First-principles data

Crystal  Space group  Theory  Result
Cu18 Ga1  R-3, No. 148  r2SCAN meta-GGA  color coordinate L* 86; CIE 1976 a* coordinate 2; CIELAB b* (+ yellow, − blue) 9; colour coordinate C* (CIELAB) 9
Pd2 Te1  Pnma, No. 62  r2SCAN meta-GGA  average Pd Bader charge -0.13 e; average Te Bader charge 0.26 e
Al2 Mg1 Se2 Te2  C2, No. 5  r2SCAN+rVV10  bulk-to-shear modulus ratio 1.90; longitudinal elastic wave velocity (vl) 3.90 km s⁻¹; shear-wave speed cs 2.17 km s⁻¹; average elastic wave velocity vm 2.42 km s⁻¹; Debye temperature TD 235 K; minimum lattice thermal conductivity 0.49 W/(m K)
Ti2IrPdGa2  P-6m2  r2SCAN meta-GGA  shear modulus G 48.0 GPa; tensile modulus 131 GPa; negative ratio of transverse to axial strain 0.36; density 9.87 g/cc; bulk modulus 146 GPa; elastic anisotropy index Aᵁ 1.5
Mg1 Pd3 Pt2  P21/m, No. 11  r2SCAN meta-GGA  ρλ along the worst axis 16.4 ×10⁻¹⁶ Ω m²
Cr2 La1 O8 Y1  I-4m2, No. 119  r2SCAN+U  density 4.52 g/cc
Ba1 Be1 Cl4  P21/m, No. 11  r2SCAN+rVV10  distance between the nearest beryllium and chlorine atoms 2.01 Å; distance between the nearest barium and chlorine atoms 3.10 Å
Br2 Ni5 O12 Se4  P-1, No. 2  HSE06 hybrid DFT  calculated direct band gap 4.36 eV